Simulation summary

crystal	case	functional	remark	core-level O 1s binding-energy shift (relative to its element's mean in the defect-free film) [eV]
amorphous InGaZnO4 of low density (4.75 g/cm³)	O atom (neighbours Ga at 1.79 Å (which has 4 O), In at 2.09 Å (5 O), In at 2.21 Å (4 O); 2.82 Å from the defect) at an O vacancy (charge 0; the missing O was bonded to 1 In, 1 Ga and 1 Zn; nearest metals In at 1.5 Å, Zn at 1.7 Å, Ga at 2.7 Å, Zn at 2.9 Å and Zn at 3.5 Å)	HSE06 ΔSCF on r²SCAN geometries	not checked against measurements; a learned potential made the glass; includes a lasting rearrangement of the glass	-0.81